With r2SCAN and HSE06, we obtain for Ca2FeN2 (space group C2/m) an εs of 15.

Calculations on CaBiRuO6 (space group P-31c) with r2SCAN and HSE06 yield an εs of 17.

Calculations on Zn3BeS4 (space group P-43m) with r²SCAN yield an εs of 8.

With r2SCAN and r2SCAN+rVV10, we obtain for RbAuCl4 (space group C2/c) an εs of 5.

Calculations on Ba2TbSbO6 (space group Fm-3m) with r²SCAN (remark: has imaginary modes) yield an εs of 23.

With r2SCAN+U and HSE06, we obtain for CrZrF6 (space group I4/mmm) (remark: has imaginary modes) an εs of 6.

Calculations on FeCl2 (space group C2/m) with r2SCAN+U+rVV10 and HSE06 yield an εs of 6.

Calculations on SrGeTeO6 (space group P-31c) with r²SCAN yield an εs of 9.

Calculations on RbZn2(BO3)Br2 (space group R32) with r²SCAN yield an εs of 5.

Calculations on ZnGa2Se2S2 (space group C2) with r²SCAN yield an εs of 9.

With r2SCAN and r2SCAN+rVV10, we obtain for SrYScTe4 (space group P2/m) an εs of 16.

With r²SCAN, we obtain for SrCaAs2O7 (space group P-1) an εs of 10.

Calculations on VMoF6 (space group R-3) with r2SCAN+U and HSE06 yield an εs of 5.

Calculations on Ba7Zr(BO3)6 (space group R-3) with r²SCAN yield an εs of 12.

With r2SCAN and r2SCAN+rVV10, we obtain for In2S5 (space group Cc) an εs of 22.

With r²SCAN, we obtain for Li2ZnGe (space group F-43m) an εs of 32.

With r²SCAN, we obtain for Ba2Mg(BO3)2 (space group R-3m) an εs of 11.

With r2SCAN and PBEsol+U, we obtain for Mn2GaCr3S8 (space group R-3m) an εs of 12.

Calculations on LiHoO2 (space group P21/c) with r²SCAN yield an εs of 12.

With r²SCAN, we obtain for YP5O14 (space group C2/c) an εs of 6.

With r2SCAN and HSE06, we obtain for MgAu(SeO3)2 (space group C2/m) an εs of 7.

Calculations on Ca2CrVO7 (space group Cm) with r2SCAN+U and HSE06 yield an εs of 10.

Calculations on MgGa2Te2Se2 (space group P1) with r2SCAN and r2SCAN+rVV10 yield an εs of 10.

With r²SCAN, we obtain for Ba2InNbO6 (space group Fm-3m) an εs of 29. In experiments on Ba(In0.5Nb0.5)O3 (alloy), the static permittivity is 39 (ceramic, microwave frequency).